A surface Hf atom (bonded to 4 F and 4 O; 2.2 Å below the adsorbate-free surface's top heavy atom) beside intact adsorbed SiH3(NiPr2) on fluorinated monoclinic HfO₂(1̄11) with a surface F density of 18.3 × 10¹⁴ cm⁻² (adsorbate coverage of 0.76 per nm²) was studied in r2SCAN on r2SCAN+rVV10 geometries (remark: the surface is metastable, as it has a lower form; a bond of the surface opens; less sure, as electrons probably drifted into a level that the hole pulls down), where its Hf Bader charge (core-hole state, incl. hole charge) equals 2.80 e.
Within r2SCAN, a Ga atom (bonded to 4 O; 3.19 Å from the defect) at interstitial H (charge -1; as H on metal; nearest metals Ga at 1.5 Å, Ga at 2.5 Å, Ga at 2.8 Å, Ga at 3.0 Å and Ga at 3.1 Å) in gallium zinc oxide (amorphous, 2 Ga per 1 Zn) (remark: not checked against measurements; a learned potential made the glass; usually not the lowest form at this charge; without the cell's charged background, about 0.2 eV higher per unit of positive charge; with the core hole its sign may differ) is found to have a Ga 1s XPS binding energy shift (initial-state approximation) referenced to the mean of all Ga sites in the defect-free film of 0.10 eV and an initial-state Ga 1s core-level shift (CLS) from the same atom's binding energy in the pristine structure of 0.07 eV.
Within HSE06-D3(BJ)//r2SCAN+rVV10, the etch step (*Si)3SiH + OH(g) → (*Si)3Si• + H2O(g) (OH• taking H) on Si(111), with one H on each top Si atom (1.15 nm² cell) (remark: not checked against measurements) is found to have an E_rxn (non-interacting products minus non-interacting reactants) of -1.82 eV, an E(adsorbed products) − E(separated reactants) of -1.98 eV and an E_des of the gaseous product of 0.15 eV.
Within r2SCAN+rVV10//rev-vdW-DF2, the reaction RuH(PF3)* → RuH* + PF3* on Al/Ru-terminated RuAl(110) (remark: the same calculation in rev-vdW-DF2 missed its lab check; a ligand is bound by another atom than usual; the saddle has no imaginary mode on a rigid slab; the slab's lower magnetic state isn't used) is found to have an energy barrier for the surface reaction from the adsorbed initial state of 0.17 eV.
a single Ar atom on free-standing monolayer 1H-MoS₂ with two S vacancies, one per face, as close together as possible (bound by physisorption) was studied in r2SCAN+rVV10, where its distance to the membrane center plane equals 4.05 Å, its in-plane distance from the defect centre equals 0.03 Å, its Bader charge on Ar equals -0.01 e, its distance from the guest Ar to the nearest Mo atom in the sheet equals 4.36 Å, its distance from the guest Ar to the nearest S atom in the sheet equals 3.92 Å and its largest shift in position of a sheet atom equals 0.00 Å.
Within PBE0-D3(BJ)//ωB97X-D3(BJ), the gas-phase ligand exchange Zr(N(CH3)2)4 + AlCl3 → Zr(N(CH3)2)3Cl + Al(N(CH3)2)Cl2 (remark: not checked against measurements) is found to have a ΔH of reaction at 298 K of -68.5 kJ mol⁻¹.
The band of the antisymmetric deformation of CH3 bonded to C (mixed with the scissor of CH2 bonded to C and N; 4 modes per cell) at the reacting site after the step O-H* + SiMe3(NEt2) → O-SiMe2(NEt2)* + CH4 on Q³ α-cristobalite SiO₂(101) surface (4.9 SiOH nm⁻²) (1.6 nm² surface cell) was studied in r2SCAN+rVV10 (remark: not checked against measurements; the product may have lower forms), where its I_IR per cell (E ⊥ surface) equals 6.0 km/mol.
breakdown of RhCl(PF₃) already adsorbed on rhodium (100) into RhCl* and PF₃* was studied in RPBE//rev-vdW-DF2 (remark: an earlier saddle may be higher), where its energy barrier for the surface reaction from the adsorbed initial state equals 0.34 eV.
gaseous GaCl2(dmae) (name: dichloro(2-dimethylaminoethoxo)gallium) was studied in G0W0@ωB97X-D3(BJ)//ωB97X-D3(BJ) (remark: not checked against measurements), where its binding energy of occupied level 8, counted from the highest, with levels of like energy grouped equals 13.8 eV, its binding energy of occupied level 9, counted from the highest, with levels of like energy grouped equals 14.5 eV, its binding energy of occupied level 10, counted from the highest, with levels of like energy grouped equals 15.3 eV, its binding energy of occupied level 11, counted from the highest, with levels of like energy grouped equals 15.4 eV, its binding energy of occupied level 12, counted from the highest, with levels of like energy grouped equals 16.1 eV and its binding energy of occupied level 13, counted from the highest, with levels of like energy grouped equals 17.1 eV.
Within rev-vdW-DF2, SiH₂CH₃ adsorbed on (100)-oriented, Co/Si-terminated CoSi after prior adsorption of 3.4 CO per nm² (supercell area of 1.17 nm²) is found to have a net charge of the adsorbed species by Bader analysis of 0.16 e, a ΔΦ_ads of -0.29 eV and a highest harmonic vibrational frequency of the adsorbate of 3009 cm^-1.
Within r2SCAN on r2SCAN+rVV10 geometries, the reaction W-O + HBr → W-Br + H-O of one molecule with one W-O bond in WO₃ glass (attack on W bonded to 5 O, cleaving one 1.76 Å bond to O that bridges 2 W at 126°, site chosen for low product energy) (remark: the same calculation in r2SCAN+rVV10 missed its lab check on reaction energies; a learned potential made the glass; its cells are open ones, with large voids; the search is unsure in glasses with a metal; the molecule splits at another bond first) is found to have a net reaction energy E_rxn (reference: molecule in vacuum and empty glass matrix, negative values favorable) of -1.04 eV.
Within HSE06 on r2SCAN geometries, an O atom (bonded to 1 In and 2 Ga; to 1 In, 2 Ga and 1 Zn without the defect; 3.04 Å from the defect) at interstitial H (charge -1; as a hydroxyl; nearest metals Zn at 2.3 Å, Zn at 2.4 Å, In at 2.6 Å, Ga at 2.6 Å and Ga at 2.7 Å) in amorphous multicomponent oxide with In, Ga and Zn cations in a mole ratio of 2:3:1 (remark: such values missed their lab check; a learned potential made the glass; metals trap two of the electrons, and in HSE06 such forms are almost never as stable as charge +1; includes a lasting rearrangement of the glass) is found to have a ¹⁷O QCC (C_Q) of 3.65 MHz.
A Zn atom (bonded to 3 O and 1 H; to 4 O without the defect; 1.84 Å from the defect) at an O vacancy with one H 2.4 Å away (charge -1; as H on metal; the missing O was bonded to 4 Zn; the metals nearest to the vacant site are Zn at 1.6 Å, Zn at 1.6 Å, Zn at 1.8 Å, Zn at 2.3 Å and Zn at 3.2 Å) in gallium zinc oxide (amorphous, 1 Ga per 5 Zn) was studied in LAK on r2SCAN geometries (remark: such values missed their lab check; a learned potential made the glass; the structure isn't a minimum in HSE06; it may ionize in a larger cell; metals trap two of the electrons, and in HSE06 such forms are almost never as stable as charge +1), where its electric quadrupole interaction constant C_Q(⁶⁷Zn) equals -16.8 MHz.
Within r2SCAN molecular dynamics, the recoil ejection of TiCl from the surface of initially clean TiN(100) with 5.6 Cl atoms added per nm² (8.294 eV of recoil energy imparted along the outward normal to the entire TiCl moiety, attached via 5 Ti–N bonds with its Ti lying 2.25 Å beneath the topmost atom, 0.71 nm² simulation cell, 0 K, single run) is found to have a kinetic energy of the TiCl centre-of-mass motion normal to the surface after 13.46 fs of 7.36 eV, a kinetic energy of the TiCl centre-of-mass motion normal to the surface after 24.62 fs of 5.77 eV, a kinetic energy of the TiCl centre-of-mass motion normal to the surface after 39.5 fs of 3.68 eV, a kinetic energy of the TiCl centre-of-mass motion normal to the surface after 59.07 fs of 2.16 eV, a kinetic energy of the TiCl centre-of-mass motion normal to the surface after 87.14 fs of 1.28 eV and a kinetic energy of the TiCl centre-of-mass motion normal to the surface after 118.01 fs of 0.80 eV.
Within HSE06, a carbon–oxygen defect pair (C_N–O_N) in aluminium nitride (charge -1, spin 1/2, about Cs symmetry, nucleus: N with 4 Al at 1.87 to 1.90 Å, 1.9 Å from the atom with the most spin, mean of 2 alike) (remark: this charge is never the stable one) is found to have a ¹⁴N HFC principal value A_ii (lowest in magnitude) of 28.0 MHz, a ¹⁴N A-tensor eigenvalue of intermediate magnitude of 28.2 MHz, a largest-magnitude principal value of the ¹⁴N hyperfine tensor of 33.9 MHz and a part of the ¹⁴N hyperfine constant a_iso due to core-electron spin polarization of -1.24 MHz.
Randomly distributed substitutional Cl on Si sites in titanium disilicide in Fddd, No. 70 (18% of Si sites, equivalent to 11.9 per 100 total lattice sites) was studied in PBEsol, where its Fermi-level DOS per atom equals 0.44 states/(eV atom).
a substrate-free film of 4 cation layers cut parallel to (110) from crystalline GeO₂ of the α-PbO₂ structure type (Pbcn) (H₂O adsorbed on both surfaces at 3 per 33 Å² each, indexed to lattice parameters 4.3, 5.3 and 4.8 Å) was studied in r2SCAN+rVV10 (remark: not checked against measurements), where its cation sublattice layer spacing L1–L2 (L1 at the surface, both faces averaged) equals 3.350 Å and its cation sublattice layer spacing L2–L3 (L1 at the surface, both faces averaged) equals 3.345 Å.
Within transition-state theory on r2SCAN+rVV10, the ligand transfer Cl* + Zn(C2H5)2 → C2H5* + ZnCl(C2H5), which hands C2H5 to a top Ga atom (originally bonded to 3 N and 2 Cl) on GaN(0001), with three Cl for every four top Ga atoms (1.05 nm² cell) (remark: this method missed its lab check on barriers; the polar slab has an unscreened field) is found to have a log10 of the first-order rate constant for the step from the initial state, in s⁻¹, at 150 °C of 1.1, a log10 of the first-order rate constant for the step from the initial state, in s⁻¹, at 250 °C of 2.9 and a log10 of the first-order rate constant for the step from the initial state, in s⁻¹, at 350 °C of 4.2.
the elementary step SiCl₄(ads) → SiCl₃(ads) + Cl(ads) on Ni-terminated δ-Ni₂Si(100) (cell axes b < a < c) at Ni precoverage of 22.9 nm⁻² (supercell area of 1.05 nm²) was studied in RPBE//rev-vdW-DF2 (remark: the saddle is mainly another motion than the bond's breaking; the clean surface's value is doubtful; further bonds break past the saddle), where its transition-state destabilisation relative to the clean surface, both energies referenced to the gas (positive = less stable) equals -0.19 eV.
Within r2SCAN on HSE06 geometries, Cl on O's site next to interstitial H in monoclinic ZrO2 in P21/c (charge -1, spin 1/2, on the O site with 3 Zr at a mean 2.09 Å, about C1 symmetry, nucleus: Zr with 6 O at 2.04 to 2.38 Å, 1 H at 2.11 Å and 1 Cl at 2.73 Å, 3.56 Å from the atom with the most spin) is found to have a ∫(ρ↑ − ρ↓) dV over the atom's Voronoi cell of 0.029 electrons.
Within ωB97M(2) with measured sublimation enthalpies, the reaction W((CH3)3CN)2(N(CH3)2)2(g) + 6 H2O2(g) → W(s) + 12 CO(g) + 21 H2(g) + 2 N2(g) (remark: the same calculation in ωB97M-V missed its lab check) is found to have a Δ_rH(298 K) of -2.63 eV.
An O atom (bonded to 1 Ga and 2 Zn; 3.85 Å from the defect) at an O vacancy (charge +2; the missing O was bonded to 3 Zn; nearest metals Zn at 2.1 Å, Zn at 2.7 Å, Zn at 2.7 Å, Ga at 3.2 Å and Zn at 3.3 Å) in amorphous Ga-Zn oxide (Ga:Zn = 1:2) was studied in r2SCAN (remark: such values missed their lab check; a learned potential made the glass; includes a lasting rearrangement of the glass), where its ¹⁷O QCC (C_Q) equals 3.50 MHz and its EFG asymmetry parameter η equals 0.75.
Ga vacancy near the interface of coherently strained Al₀.₂₅Ga₀.₇₅N on GaN(0001) (3.5 Å into Al₀.₂₅Ga₀.₇₅N from interface 2, N-face GaN (0001̄) / Al₀.₂₅Ga₀.₇₅N, 4-fold N coordination) was studied in HSE06 (remark: one site in one model; the defect moves or rebonds away from this site; this method missed its lab check), where its isotropic N-14 hyperfine coupling constant of the atom with the largest spin density, charge state +2 equals 54.6 MHz.
Within r2SCAN+rVV10, the band of the O-H stretch of OH bonded to Ga (one mode per cell) at the reacting site after the step O-MoO2Cl* + H2O → O-MoO2(OH)* + HCl (earlier: MoO2Cl2 binds at O-H and loses Cl as HCl) on a-InGaZnO₄ terminated by OH at an areal density of 6.9 nm⁻² (1.2 nm² surface cell) (remark: not checked against measurements; one small patch, and a learned potential made the glass; the product may have lower forms) is found to have an I_IR per cell (E ⊥ surface) of 14 km/mol.
Within r2SCAN+rVV10//rev-vdW-DF2, CH3 adsorbed on Si-terminated CoSi2(111) precovered with 5.4 Co per nm² (1.12 nm² cell) (remark: the same calculation in rev-vdW-DF2 missed its lab check on clean surfaces; may include the slab's own magnetism; the program warned about an electronic state) is found to have an adsorption energy E_ads (negative = bound) of -1.99 eV and a weakening of adsorption relative to the clean surface (positive if weaker) of 0.34 eV.
A Ga atom (bonded to 4 O; 3.92 Å from the defect) at an O vacancy (charge 0; the missing O was bonded to 4 Zn; nearest metals Zn at 1.6 Å, Zn at 1.6 Å, Zn at 1.7 Å, Zn at 2.1 Å and Ga at 3.5 Å) in amorphous In-Ga-Zn oxide (In:Ga:Zn = 5:1:6) was studied in HSE06 on r2SCAN geometries (remark: such values missed their lab check; a learned potential made the glass), where its nuclear quadrupole coupling constant C_Q of ⁷¹Ga equals -11.7 MHz.
Within HSE06 on r2SCAN geometries, the In knock-on in InGaAs₂ (ZB with CuAu ordering, 4 As nearest neighbours, 144-atom cell, 0 K, PKA direction [-0.48 -0.73 1], 14° off the nearest-neighbour bond, straight-line miss distance 0.6 Å at the As atom 2.5 Å ahead, single run at 10.9 eV) (remark: not checked against measurements) is found to have a trajectory maximum of E_pot − E_pot(perfect crystal) of 9.46 eV.
Within optB88-vdW//rev-vdW-DF2, the reaction Cu(P(CH3)3)(acac)* → Cu(P(CH3)3)* + acac* on Al-terminated θ-CuAl2(001) precovered with 8.2 O per nm² (1.83 nm² cell, acac: acetylacetonate) (remark: the same calculation in rev-vdW-DF2 missed its lab check on clean surfaces' barriers; the layer has a lower arrangement that the search missed; the saddle has no imaginary mode on a rigid slab; the surface itself rearranges; counts from the reactant's rearranged layer; the search may have missed a lower arrangement of the layer; the saddle is mainly another motion than the bond's breaking; it binds differently on the clean surface; the clean surface's cell may differ in width; the clean surface's value is doubtful) is found to have a transition-state destabilisation relative to the clean surface, both energies referenced to the gas (positive = less stable) of 0.03 eV.
ZrCl₄ on fluorinated α-Al₂O₃(11̄02) with a terminal F coverage of 8.2 nm⁻² and a bridging F coverage of 8.2 nm⁻² (molecular adsorbate, areal density 0.82 nm⁻²) was studied in ωB97M-V//r2SCAN+rVV10 (remark: not checked against measurements; partly dissociated, with a bond stretched by over 18%; the surface is metastable, as it has a lower form; a bond of the surface opens), where its adsorption energy (negative if bound) equals -1.98 eV.
A magnesium–silicon defect pair (Mg_Si–Si_N) in β-trisilicon tetranitride (charge -1, on the N site with 3 Si at 1.73 Å, atom: Mg with 4 N at 1.92 to 2.50 Å and 1 Si at 2.50 Å, part of the defect) was studied in r2SCAN, where its ground-state Bader charge of Mg equals 1.61 e.
Molybdenum-site rhenium in dimolybdenum nitride in I4₁/amd, No. 141 was studied in r2SCAN (remark: not checked against measurements; the host's order may not be its lowest; the perfect host can distort, which makes this less sure; the ideal crystal is unstable in this method; may not be converged with the cell's size), where its heat of solution of rhenium (references: bulk Re and bulk Mo) equals 0.63 eV.
The reaction Ga(C2H5)3(g) → Ga(C2H5)2* + C2H5* (dissociative adsorption; Ga(C2H5)2 goes to the In adatom and C2H5 to the In rest atom) at an adatom and the nearest rest atom (bare In and bare In) on clean InN(0001)-(2×2) with In adatoms (1.30 nm² supercell) was studied in HSE06-D3(BJ)//r2SCAN+rVV10 (remark: r2SCAN+rVV10 missed its lab check on barriers; a barrierless path may exist; a lower path may exist), where its activation barrier from the adsorbed state equals 0.25 eV, its E_TS − E(separated reactants) equals -1.42 eV, its backward reaction barrier equals 0.30 eV and its overall kinetic barrier (largest cumulative energy climb between any state and a later one) equals 0.25 eV.